DFT results

At the r²SCAN+U level, NiTeO4 [I4_1md] shows a magnetic moment of 0.0 μB per atom. According to r²SCAN+rVV10, LiCuIn2Te4 [I-4] has a magnetic moment of 0.0 μB per atom. At the r²SCAN+DMFT at 600 K with a fixed double counting, paramagnetic, from the conductivity under 0.5 eV level, Mn2B3 [Cmcm] shows a plasma energy of the conductivity under 0.5 eV by DMFT of 4.03 eV. According to r2SCAN, Sc4GaS3 [I4/mmm] has a phonon-limited resistivity at 300 K of 24 μΩ cm. At the r2SCAN level, Nb2Cr2C3 [Cmcm] shows a largest atomic moment of 1.64 μB, a magnetisation of 0.00 T, a size of the spin polarisation at Fermi level of 0.00 % and a lead of parallel spins over the best other order of -103 meV per magnetic atom. According to r2SCAN, Ta3Ir4Al [P4/mmm] has a volume of 15 Å³ per atom. According to r2SCAN, GaMo4Se4S4 [F-43m] has a volume of 20 Å³ per atom. According to r²SCAN+rVV10, ZrOTe [P4/nmm] has a magnetic moment of 0.0 μB per atom.